Computed values

We ran r²SCAN on I at an interstitial site in TaN in P-6m2 (lowest-energy site, kick-out configuration: I on N site with the N atom ejected, I coordinated by 4 N and 6 Ta, host N off lattice sites) (remark: rough, from a coarse k-mesh) and found that its V_rel is 31.3 Å3. When the surface reaction H2O2_ads → OOH_ads + H_ads on Ir(111) with 7.8 × 10¹⁴ cm⁻² of preadsorbed CO (in-plane cell area 1.03 nm²) is calculated with optB88-vdW//rev-vdW-DF2 (remark: the same calculation in rev-vdW-DF2 missed its lab check on clean surfaces' barriers; the layer rearranges into a higher form than its reference, and a lower one may exist; an adsorbed state may be short-lived), the reverse activation barrier from the separately adsorbed products is 0.48 eV. When an O atom (bonded to 2 In, 1 Ga and 1 Zn; 3.98 Å from the defect) at interstitial H (charge +1; as a hydroxyl; nearest metals In at 2.4 Å, In at 2.6 Å, Ga at 3.0 Å, In at 3.1 Å and In at 3.3 Å) in amorphous indium gallium zinc oxide with an atomic ratio of In:Ga:Zn = 3:2:1 is calculated with r²SCAN (remark: such values missed their lab check; a learned potential made the glass), the electric quadrupole coupling constant C_Q of the O-17 nucleus is 2.89 MHz and the quadrupole asymmetry parameter η is 0.45. When interstitial H (charge +1; 1.0 Å into the amorphous SiO2 from the Si/SiO2 interface at the channel's upper face; nearest its centre are H at 0.0 Å, O at 1.0 Å and O at 1.7 Å) in a stack of ZrO2/SiO2 on Si(001) is calculated with PBEsol on HSE06 geometries (remark: atoms' shifts narrowly missed their lab check; one small model of the interface), the change in initial-state O 1s binding energy caused by the defect at one atom 2.5 Å from its centre is 0.40 eV, the change in initial-state Si 2p binding energy caused by the defect at one atom 2.6 Å from its centre is 0.65 eV, the change in initial-state O 1s binding energy caused by the defect at one atom 2.7 Å from its centre is 0.39 eV, the change in initial-state O 1s binding energy caused by the defect at one atom 3.4 Å from its centre is 0.39 eV, the change in initial-state O 1s binding energy caused by the defect at one atom 3.8 Å from its centre is 0.29 eV and the change in initial-state Si 2p binding energy caused by the defect at one atom 3.8 Å from its centre is 0.37 eV. We ran rev-vdW-DF2//r2SCAN+rVV10 on the ligand transfer F* + Sn(acac)2 → acac* + SnF(acac), which hands acac to a top Al atom (originally bonded to 5 F) on α-AlF3(11-20) (1.39 nm² cell) (remark: not checked against measurements) and found that its energy of the deepest minimum found relative to the separated reactants is -3.54 eV and its reaction energy from the most stable bound state found to the separated products is 1.97 eV. When the α-PbO2 form of TiO2 co-doped on the Ti sublattice with 1 Be and 2 Sb per 16 formula units (lowest-energy configuration found, zero stress) is calculated with r2SCAN+rVV10 (remark: this method missed its lab check; the rutile cell is partly reconstructed; the rutile cell can't hold a distortion that may lower it; the α-PbO2-type cell is partly reconstructed; these methods wrongly put other TiO2 phases below rutile; the α-PbO2-type cell's phonons weren't tested), the E − E_rutile is -3.6 meV per formula unit. We ran LC-ωPBE + transition-state theory with a kT/h prefactor on a threefold-coordinated Ga atom with one dangling bond and three As neighbours, near the interface between HfO2 and GaAs(110) (1.0 Å into the GaAs from interface 2, the lower (110) face of GaAs against HfO2, total charge 0, reaction: Ga• + HCl → Ga-Cl + H) (remark: one path at one site in one model; the released atom ends up bonded, not free; an end point may not be fully relaxed; not checked against measurements) and found that its log10 kf (kf in s⁻¹, ZPE-corrected) at 125 °C is 6.2, its log10 kf (kf in s⁻¹, ZPE-corrected) at 400 °C is 9.2, its log10 of the ZPE-corrected reverse rate constant in s⁻¹ at 125 °C is -9.9 and its log10 of the ZPE-corrected reverse rate constant in s⁻¹ at 400 °C is -0.3. When the band of the Si-Cl stretch of Cl bonded to Si (one mode per cell) at the reacting site after the step GeCl4(g) → GeCl3* + Cl* (at two bonded surface atoms (bare Si and bare Si)) on otherwise H-covered Si(110) (1.3 nm² cell) is calculated with rev-vdW-DF2 (remark: the product may have lower forms), the harmonic vibrational wavenumber ν̃ is 501 1/cm.